Computed values

r²SCAN+SOC predicts that electrons in the conduction band of GeNiS3 [C2/m, No. 12] (remark: The undoped crystal's own electrons and holes change the coefficient by 10 μV/K or more up to 10¹⁸ per cm³ at 900 K, and the second set's often at heavier doping and lower temperature too. Those values hang on the gap, and on giving electrons and holes the same relaxation time. r2SCAN usually makes a gap too narrow) has a 600 K Seebeck coefficient when doped to 1e+18 carriers per cubic centimeter of -654 μV K⁻¹, a 600 K Seebeck coefficient when doped to 1e+19 carriers per cubic centimeter of -457 μV K⁻¹, a 600 K Seebeck coefficient when doped to 1e+20 carriers per cubic centimeter of -268 μV K⁻¹ and a 600 K Seebeck coefficient when doped to 1e+21 carriers per cubic centimeter of -126 μV K⁻¹.